monoclinic Cs₄Fe₃I₅O₂₄ (P2/m, No. 10)
functional: r2SCAN+U
remark: the magnetic order is undecided
largest atomic moment: 3.97 μB
magnetisation: 0.10 T
size of the spin polarisation at Fermi level: 16 %
lead of parallel spins over the best other order: -52 meV per magnetic atom

NaMn2CrO6 (Cm)
functional: r2SCAN+rVV10
remark: the magnetic order is undecided
largest atomic moment: 2.47 μB
magnetisation: 0.30 T
lead of parallel spins over the best other order: -23 meV per magnetic atom

tetragonal Ac₄Ni₃O₉ (I4mm, No. 107)
functional: r²SCAN
largest atomic moment: 1.49 μB
magnetisation: 0.00 T
lead of parallel spins over the best other order: -98 meV per magnetic atom

tetragonal TcN₂Cl₄ (I4/m, No. 87)
functional: r2SCAN+rVV10
largest atomic moment: 1.29 μB
magnetisation: 0.00 T
lead of parallel spins over the best other order: -40 meV per magnetic atom

tetragonal PdF₂
functional: r²SCAN
largest atomic moment: 1.33 μB
magnetisation: 0.00 T
lead of parallel spins over the best other order: -121.2 meV per magnetic atom

hexagonal GdPdHg (P6̄2m, No. 189)
functional: GGA-PBE
largest atomic moment: 6.97 μB
magnetisation: 0.00 T
size of the spin polarisation at Fermi level: 0.0 %
lead of parallel spins over the best other order: -3 meV per magnetic atom

monoclinic BeMnPN₃ (Cc, No. 9)
functional: r2SCAN+rVV10
largest atomic moment: 3.87 μB
magnetisation: 0.00 T
lead of parallel spins over the best other order: -173.2 meV per magnetic atom

rhombohedral CrWO₃F₃ (R3, No. 146)
functional: r²SCAN
largest atomic moment: 2.31 μB
magnetisation: 0.00 T
lead of parallel spins over the best other order: -11 meV per magnetic atom

monoclinic Tl₂CoF₄ (C2/m, No. 12)
functional: r2SCAN+U
largest atomic moment: 2.62 μB
magnetisation: 0.00 T
lead of parallel spins over the best other order: -31 meV per magnetic atom

EuMgS2 (R-3m)
functional: GGA-PBE
largest atomic moment: 6.75 μB
magnetisation: 0.94 T
size of the spin polarisation at Fermi level: 100 %
lead of parallel spins over the best other order: 4 meV per magnetic atom

Ni3Pb2S2 (I213)
functional: r²SCAN
remark: the magnetic order is undecided
largest atomic moment: 0.08 μB
magnetisation: 0.02 T
size of the spin polarisation at Fermi level: 17 %
lead of parallel spins over the best other order: 0.1 meV per magnetic atom

monoclinic CrO₃ (C2/m, No. 12)
functional: r2SCAN+rVV10
largest atomic moment: 2.12 μB
magnetisation: 0.00 T
lead of parallel spins over the best other order: -18 meV per magnetic atom

rhombohedral K₂AgCuF₆ (R3, No. 146)
functional: r²SCAN
remark: the magnetic order is undecided
largest atomic moment: 1.19 μB
magnetisation: 0.15 T
lead of parallel spins over the best other order: 0.0 meV per magnetic atom

orthorhombic Sr₂FeSnO₅ (Ima2, No. 46)
functional: r2SCAN+U
largest atomic moment: 3.29 μB
magnetisation: 0.00 T
lead of parallel spins over the best other order: -18.2 meV per magnetic atom

MnBr3 (R-3c)
functional: r2SCAN+rVV10
largest atomic moment: 3.92 μB
magnetisation: 0.46 T
size of the spin polarisation at Fermi level: 100 %
lead of parallel spins over the best other order: 32 meV per magnetic atom

tetragonal SrCrP (P4/nmm, No. 129)
functional: r2SCAN+rVV10
largest atomic moment: 2.94 μB
magnetisation: 0.00 T
size of the spin polarisation at Fermi level: 0.0 %
lead of parallel spins over the best other order: -292 meV per magnetic atom